| crystal | space group | system | method | remark | highest-frequency Γ mode without LO–TO splitting [1/cm] |
|---|---|---|---|---|---|
| Ca2N2S | C2/c, no. 15 | +1.6% uniaxial strain parallel to [010] | SevenNet-l3i5 (machine-learned potential) | without LO-TO splitting | 1667 |
| Ba2SrZnS4 | P2/m | - | GGA-PBEsol | without LO-TO splitting | 271 |
| RhNiHg2 | P4/mmm | on the lattice of RhNiZn2 | r²SCAN | without LO-TO splitting | 331 |
| CdHOBr | P63mc | - | r2SCAN+D3(BJ) | without LO-TO splitting | 3708 |
| intermetallic Sr4Cd | Pm-3m, no. 221 | - | HSE | without LO-TO splitting | 140 |
| WMo2Se2Te4 | P-6m2, no. 187 | -4.5% (0001) biaxial strain, out-of-plane dimension fixed | rVV10 | without LO-TO splitting | 290 |
| intermetallic AgPtCuAl | Pmmm, no. 47 | - | optB88-vdW | without LO-TO splitting | 245 |
| Li2InBS4 | I-4, no. 82 | - | WC | without LO-TO splitting | 641 |